First-principles data

crystal	symmetry	method	formation energy [eV/atom]
Eu-Zn compound EuZn$_{11}$	I4$_1$/amd, no. 141	GGA-PBEsol	-0.22